Simulation summary

RPBE on r²SCAN geometries run on MoSi2 [I4/mmm], Zn migration by the interstitial mechanism (remark: not checked against measurements) finished: migration barrier (within the (001) plane) = 2.23 eV, migration barrier (in all three dimensions) = 3.04 eV
transition-state theory on rev-vdW-DF2 on r²SCAN+rVV10 geometries run on one Cl atom on free-standing monolayer h-BN with a divacancy (remark: not checked against measurements; bonds of the sheet break open; only between two bound sites, not for getting free; leaving the opening costs more; rough, by a factor of ten or more; no tunnelling) finished: log10 of the rate of crossing the barrier through the sheet in s⁻¹ (from where it lands, 25 °C) = -1.5, log10 of the rate of crossing the barrier through the sheet in s⁻¹ (from where it lands, 400 °C) = 6.3
r²SCAN+rVV10 run on OH-terminated m-HfO2(-111) (terminal OH: 2.3 nm⁻², bridging OH: 2.3 nm⁻²), Ru atom (bonded to 10 C) of intact adsorbed (2,4-dimethylpentadienyl)(ethylcyclopentadienyl)ruthenium, 0.76 nm⁻² coverage finished: shortest bond length Ru-C = 2.15 Å, longest bond length Ru-C = 2.26 Å, height above the adsorbate-free surface's top heavy atom = 2.9 Å
r²SCAN+rVV10 run on non-crystalline SiBCN with 8 atom % H (represented by Si28B24N54C8H10), one H2O molecule, bottleneck of one cell, d(center–nearest atom) = 2.17 Å in the unperturbed host, guest–host d_min = 2.06 Å for O···H (remark: not checked against measurements; the glass is a bond-switching model; for the intact gas, which may also react with the glass; what the saddle joins is unconfirmed; the barrier is only a lower bound for its path) finished: barrier to permeation (highest point of the easiest path through the glass, relative to the free gas) = 0.29 eV, barrier to diffusion (highest point of the easiest path through the glass, relative to the lowest site) = 1.39 eV, zero-point correction to the barrier to permeation = 0.10 eV
DFT-r2SCAN run on cubic RhAl (rhodium aluminide) [Pm-3m, cubic], freestanding 4-nm-thick (110)-oriented thin film, 19-atomic-layer film with current flowing along [1-10] at 300 K (remark: not checked against measurements) finished: ballistic conductance per width = 18.5 G₀/nm, ballistic conductance per cross-sectional area = 0.359 ×10¹⁵ S/m², ratio to the bulk's ballistic conductance per area = 0.872, ratio to the bulk's conductivity (at the same constant relaxation time) = 0.747
B2GP-PLYP-D3(BJ)//ωB97X-D3(BJ) run on gas-phase ion-pair formation e⁻ + RuCpH(CO)2 → RuCpH(CO)⁻ + CO⁺ + e⁻ (remark: not checked against measurements) finished: thermochemical threshold energy at 0 K = 15.16 eV
HSE06 on r²SCAN geometries run on amorphous In-Zn oxide (In:Zn = 1:3), O atom (bonded to 1 In and 3 Zn at 1.96 to 2.18 Å), defect-free, quenched sample 1 (remark: such values missed their lab check; a learned potential made the glass; the sign means little, as η is near 1) finished: quadrupole coupling C_Q of ¹⁷O = 1.71 MHz
r²SCAN+rVV10//rev-vdW-DF2 run on SiCl/Ru(0001) adsorption system (remark: the same calculation in rev-vdW-DF2 missed its lab check) finished: formation energy (against SiH4(g), HCl(g) and H2(g)) = -2.81 eV
r²SCAN-D4//ωB97X-D3(BJ) run on ligand redistribution RuF5(g) + AlH3(g) → RuHF4(g) + AlH2F(g) (remark: not checked against measurements; part of the path wasn't followed, so the barrier may be higher) finished: transition-state enthalpy at 298 K (relative to the separated reactants, quartet path) = -50.6 kJ/mol
DFT (LDA) run on polar orthorhombic (space group No. 29, Pca2_1) Hf0.5Zr0.5O2 containing W on 12.5% of cation sites and compensating cation-site vacancies on 6.25% of cation sites, stress-free, single Zr14Hf12W4O64 special quasirandom structure, lowest-barrier path found without constraints for polarization reversal in 32 formula units (remark: not checked against measurements; the polar phase is strongly distorted) finished: switching barrier = 24.9 meV per formula unit
transition-state theory on RPBE//r²SCAN+rVV10 run on α-cristobalite SiO2(101) with 4.9 Si-H per nm², etch step (*O)3SiH + HF(g) → (*O)2SiHF + *OH (HF breaking the Si-O back bond), A_cell = 1.63 nm² (remark: r2SCAN+rVV10 missed its lab check on barriers) finished: log10 of the rate of crossing the barrier in s⁻¹ (from the gas at 1 Torr, per free site, 25 °C) = -16.3, log10 of the rate of crossing the barrier in s⁻¹ (from the gas at 1 Torr, per free site, 250 °C) = -8.2, log10 of the rate of crossing the barrier in s⁻¹ (from the gas at 1 Torr, per free site, 600 °C) = -3.8
PBE0-D3(BJ)//ωB97X-D3(BJ) run on the gas-phase ion-pair formation e⁻ + IrCp(CO)(py) → IrCp(py)⁻ (rearranged) + CO⁺ + e⁻, py: pyridine (remark: not checked against measurements) finished: thermochemical threshold energy at 0 K = 15.26 eV
DFT-r2SCAN run on low-density a-InGaZnO4 (ρ = 5.24 g/cm³), O atom (bonded to 1 In, 1 Ga and 1 Zn; 3.74 Å from the defect) (the lower in coupling of 2 such) at an O vacancy holding one H (charge +1; as H on metal; the missing O was bonded to 1 Ga and 2 Zn; nearest metals Ga at 1.9 Å, Zn at 2.1 Å, Zn at 2.2 Å, Zn at 3.0 Å and Ga at 3.0 Å) (remark: such values missed their lab check; a learned potential made the glass; includes a lasting rearrangement of the glass) finished: quadrupole coupling C_Q of ¹⁷O = 4.02 MHz, field-gradient asymmetry η = 0.66
r²SCAN+rVV10 run on Si0.75Ge0.25 (001) 2x1, clean, fully strained to Si, in-plane strain −1.0%, reaction GeH4(g) → GeH3* + H* (dissociative adsorption; GeH3 goes to the Ge atom and H to the Si atom) at the two atoms of one dimer (bare Si and bare Ge), in-plane supercell area 2.36 nm² (remark: not checked against measurements; one random arrangement of the alloy; other bonds change too; the product isn't quite the equation's) finished: reaction energy (from the separated reactants to the product) = -2.14 eV
r²SCAN + Boltzmann transport run on hexagonal PtLi [P-6m2, hexagonal] (remark: this method missed its lab check) finished: electron mean free path at 295 K, as ρλ over the phonon-limited resistivity (along a) = 21.8 nm, electron mean free path at 295 K, as ρλ over the phonon-limited resistivity (along c) = 28.9 nm, current-weighted electron mean free path at 295 K (along a) = 23.1 nm, current-weighted electron mean free path at 295 K (along c) = 29.8 nm
r²SCAN with HSE06 band edges run on ferroelectric LiNbO3 [R3c], As on Nb's site, in the growth that favours it most, with chemical potentials relative to the elements of 0 eV for As and -4.9 eV for Nb (remark: not checked against measurements) finished: formation energy with Fermi level at valence band top (charge -2) = 8.79 eV, formation energy with Fermi level in mid gap = 1.44 eV